{"formula": "Ba6ZrO8", "sg": "Fm-3m", "xc": "r²SCANh", "computed energy band gap [eV]": 3.7}
{"formula": "WTi₂B₂", "sg": "P4/mbm", "xc": "HSE06", "formation energy per atom [eV/atom]": -0.7}
{"formula": "In4NPAs2", "sg": "P-4m2", "xc": "SCAN", "reflectance at 589 nm [%]": 28.70, "refractive index at a wavelength of 589 nm": 3.123, "589 nm extinction coefficient": 0.721, "refractive index at a wavelength of 193 nm": 1.603, "193 nm extinction coefficient": 2.386}
{"formula": "C₈H₂₆Al₂N₄", "sg": "P1̄", "case": "(001) biaxial strain, ε = +1%", "xc": "r²SCAN+D3(BJ)", "computed Eg (direct) [eV]": 4.227}
{"formula": "Sn4SeS3", "sg": "Pm", "case": "-3.6% biaxial strain in the (010) plane", "xc": "PBEsol", "atomic volume [Å³/atom]": 23}
{"formula": "AlTaCo₂", "sg": "P4/mmm", "case": "same cell size and shape as Ti₂TaAl", "xc": "PBEsol", "DOS within ~0.2 eV of EF [states/eV per atom]": 0.744, "average band velocity magnitude at EF [10⁵ m/s]": 2.198, "electron spin polarization in an energy window around EF [%]": -26.84, "isotropic shear modulus μ (Hill approximation) [GPa]": 39.01, "Hill-averaged Young's modulus [GPa]": 92.35, "second-order elastic constant C11 [GPa]": 101.9}
{"formula": "Sc₂PAs", "sg": "R3̄m", "xc": "RPA@r²SCAN", "formation energy per atom [eV/atom]": -1.6}
{"formula": "Cr2GaC MAX phase", "sg": "P63/mmc", "case": "+3% uniaxial strain along [0001]", "xc": "TM", "DOS within ~0.2 eV of EF [states/eV per atom]": 0.774, "E_strained − E_unstrained [meV atom⁻¹]": 8.392, "uniaxial normal stress (compression negative) [GPa]": 8.633}
{"formula": "Al₂AgLiSe₄", "sg": "I4̄2m", "xc": "HSE03", "me* [m0]": 0.22}
{"formula": "Cu₂KRbC₄", "sg": "P4̄m2", "case": "at 4 GPa", "xc": "PBEsol", "me* [m0]": 0.29}
{"formula": "TaS₂", "case": "two-dimensional crystal", "xc": "PBEsol", "WF [eV]": 6.0}
{"formula": "Pt₃Co₄Ti", "sg": "I4/mmm", "case": "at 9 GPa", "xc": "PBEsol+SOC", "total magnetic moment per atom [μB/atom]": 0.6}